Calculated properties

Task: estimate the LAK on r2SCAN geometries result for an O atom (bonded to 1 Ga and 3 Zn; 2.92 Å from the defect) at an O vacancy holding one H (charge +1; as H on metal; the missing O was bonded to 4 Zn; nearest metals Zn at 1.9 Å, Zn at 2.1 Å, Zn at 2.4 Å, Zn at 2.8 Å and Zn at 2.9 Å) in amorphous In-Ga-Zn oxide (In:Ga:Zn = 1:1:4) (remark: such values missed their lab check; a learned potential made the glass).
Answer: ¹⁷O quadrupole coupling C_Q (eQV_zz/h) 2.07 MHz

Task: estimate the r2SCAN meta-GGA result for an O atom (bonded to 2 In and 1 Ga; 3.84 Å from the defect) at an O vacancy (charge +2; the missing O was bonded to 3 In and 1 Zn; nearest metals Zn at 1.7 Å, In at 2.2 Å, In at 2.3 Å, Ga at 3.1 Å and Ga at 3.3 Å) in amorphous InGaZnO4 (a-InGaZnO4) (remark: such values missed their lab check; a learned potential made the glass; includes a lasting rearrangement of the glass).
Answer: ¹⁷O quadrupole coupling C_Q (eQV_zz/h) 4.37 MHz and electric-field-gradient (EFG) asymmetry η 0.39

Task: estimate the HSE06 on r2SCAN geometries result for an O atom (bonded to 1 In, 1 Ga and 1 Zn at 1.82 to 2.13 Å) in amorphous In-Ga-Zn oxide (In:Ga:Zn = 2:2:1) (defect-free, quenched sample 1) (remark: such values missed their lab check; a learned potential made the glass).
Answer: ¹⁷O quadrupole coupling C_Q (eQV_zz/h) 5.21 MHz

Task: estimate the r2SCAN meta-GGA result for an O atom (bonded to 2 In and 2 Zn; to 2 In and 1 Zn without the defect; 3.91 Å from the defect) at interstitial H (charge +1; as a hydroxyl; nearest metals Zn at 2.4 Å, In at 2.7 Å, In at 2.7 Å, Zn at 2.8 Å and In at 2.9 Å) in amorphous In-Zn oxide (In:Zn = 2:1) (remark: such values missed their lab check; a learned potential made the glass; includes a lasting rearrangement of the glass; the sign means little, as η is near 1).
Answer: ¹⁷O quadrupole coupling C_Q (eQV_zz/h) 1.52 MHz and electric-field-gradient (EFG) asymmetry η 0.99

Q: What does HSE06 on r2SCAN geometries give for an O atom (bonded to 4 In; 3.26 Å from the defect) (the lower in coupling of 2 such) at an O vacancy (charge +2; the missing O was bonded to 4 In; nearest metals In at 2.2 Å, In at 2.5 Å, In at 2.9 Å, In at 3.0 Å and In at 3.6 Å) in amorphous In2O3 (a-In2O3) (remark: such values missed their lab check; a learned potential made the glass)?
A: The ¹⁷O quadrupole coupling C_Q (eQV_zz/h) is -3.09 MHz.

Task: estimate the HSE06 on r2SCAN geometries result for an O atom (bonded to 3 In and 1 Zn; 2.62 Å from the defect) at interstitial H (charge -1; as H on metal; nearest metals In at 1.8 Å, In at 2.1 Å, Zn at 2.5 Å, Ga at 2.5 Å and Zn at 3.2 Å) in amorphous InGaZnO_x (In/Ga/Zn molar ratio 4/2/3) (remark: such values missed their lab check; a learned potential made the glass; usually not the lowest form at this charge).
Answer: ¹⁷O quadrupole coupling C_Q (eQV_zz/h) 4.01 MHz

Task: estimate the r2SCAN meta-GGA result for an O atom (bonded to 2 In, 1 Ga and 1 Zn; to 1 In, 1 Ga and 1 Zn without the defect; 2.90 Å from the defect) at interstitial H (charge +1; as a hydroxyl; nearest metals In at 2.5 Å, Zn at 2.5 Å, Zn at 2.5 Å, Ga at 2.7 Å and Ga at 3.0 Å) in amorphous InGaZnO_x (In/Ga/Zn molar ratio 3/1/2) (remark: such values missed their lab check; a learned potential made the glass).
Answer: ¹⁷O quadrupole coupling C_Q (eQV_zz/h) 2.81 MHz and electric-field-gradient (EFG) asymmetry η 0.49

Task: estimate the LAK on r2SCAN geometries result for an O atom (bonded to 1 In, 1 Ga and 1 Zn; 3.48 Å from the defect) at interstitial H (charge +1; as a hydroxyl; nearest metals Zn at 2.5 Å, In at 2.7 Å, In at 2.8 Å, In at 3.2 Å and In at 3.2 Å) in amorphous InGaZnO_x (In/Ga/Zn molar ratio 2/1/1) (remark: such values missed their lab check; a learned potential made the glass).
Answer: ¹⁷O quadrupole coupling C_Q (eQV_zz/h) 5.19 MHz

Q: What does r2SCAN with semicore states give for an O atom (bonded to 3 Ga at 1.86 to 1.92 Å) in amorphous Ga2O3 (a-Ga2O3) (melt-quench model no. 4, without defects) (remark: such values missed their lab check; a learned potential made the glass)?
A: The ¹⁷O quadrupole coupling C_Q (eQV_zz/h) is 6.29 MHz.

Q: What does HSE06 on r2SCAN geometries give for an O atom (bonded to 1 In and 3 Zn; 3.88 Å from the defect) at interstitial H (charge +1; as a hydroxyl; nearest metals Zn at 2.4 Å, Zn at 2.4 Å, Zn at 2.6 Å, Zn at 2.7 Å and Zn at 2.7 Å) in amorphous In-Zn oxide (In:Zn = 1:5) (remark: such values missed their lab check; a learned potential made the glass)?
A: The ¹⁷O quadrupole coupling C_Q (eQV_zz/h) is -3.13 MHz.

Q: What does r2SCAN meta-GGA give for an O atom (bonded to 4 Zn; 2.81 Å from the defect) at interstitial H (charge +1; as a hydroxyl; nearest metals Zn at 2.5 Å, Zn at 2.5 Å, Zn at 2.5 Å, Zn at 2.9 Å and Ga at 2.9 Å) in gallium zinc oxide (amorphous, 1 Ga per 2 Zn) (remark: such values missed their lab check; a learned potential made the glass; the sign means little, as η is near 1)?
A: The ¹⁷O quadrupole coupling C_Q (eQV_zz/h) is -2.17 MHz and the electric-field-gradient (EFG) asymmetry η is 0.93.

Q: What does r2SCAN meta-GGA give for an O atom (bonded to 2 In and 2 Zn at 1.99 to 2.24 Å) in amorphous InGaZnO_x (In/Ga/Zn molar ratio 1/3/2) (melt-quench model no. 5, without defects) (remark: such values missed their lab check; a learned potential made the glass)?
A: The ¹⁷O quadrupole coupling C_Q (eQV_zz/h) is 1.96 MHz and the electric-field-gradient (EFG) asymmetry η is 0.60.

Q: What does r2SCAN meta-GGA give for an O atom (bonded to 1 In and 2 Ga; 3.95 Å from the defect) at an O vacancy (charge 0; the missing O was bonded to 1 In and 3 Ga; nearest metals In at 1.8 Å, Ga at 1.9 Å, Ga at 2.3 Å, Ga at 2.3 Å and Ga at 3.2 Å) in indium gallium oxide (amorphous, 1 In per 2 Ga) (remark: such values missed their lab check; a learned potential made the glass)?
A: The ¹⁷O quadrupole coupling C_Q (eQV_zz/h) is 3.03 MHz and the electric-field-gradient (EFG) asymmetry η is 0.52.

Q: What does LAK on r2SCAN geometries give for an O atom (bonded to 2 Ga and 1 Zn; 2.53 Å from the defect) at an O vacancy holding two H (charge +2; as one H on metal and a hydroxyl; the missing O was bonded to 2 Ga and 1 Zn; nearest metals Ga at 1.4 Å, Zn at 1.9 Å, Ga at 2.3 Å, Zn at 3.6 Å and Zn at 3.6 Å) in gallium zinc oxide (amorphous, 1 Ga per 5 Zn) (remark: such values missed their lab check; a learned potential made the glass; includes a lasting rearrangement of the glass)?
A: The ¹⁷O quadrupole coupling C_Q (eQV_zz/h) is 5.10 MHz.

Q: What does HSE06 on r2SCAN geometries give for an O atom (bonded to 3 In and 1 Ga; 2.79 Å from the defect) at interstitial H (charge -1; as H on metal; nearest metals In at 1.8 Å, In at 1.9 Å, Ga at 2.8 Å, Ga at 3.0 Å and Ga at 3.7 Å) in indium gallium oxide (amorphous, 3 In per 1 Ga) (remark: such values missed their lab check; a learned potential made the glass; usually not the lowest form at this charge)?
A: The ¹⁷O quadrupole coupling C_Q (eQV_zz/h) is 2.17 MHz.

Task: estimate the LAK on r2SCAN geometries result for an O atom (bonded to 2 In and 1 Ga; 2.52 Å from the defect) at interstitial H (charge -1; as H on metal; nearest metals Ga at 1.7 Å, Ga at 2.2 Å, In at 2.3 Å, In at 2.9 Å and Ga at 3.1 Å) in indium gallium oxide (amorphous, 1 In per 1 Ga) (remark: such values missed their lab check; a learned potential made the glass; usually not the lowest form at this charge; includes a lasting rearrangement of the glass).
Answer: ¹⁷O quadrupole coupling C_Q (eQV_zz/h) 3.34 MHz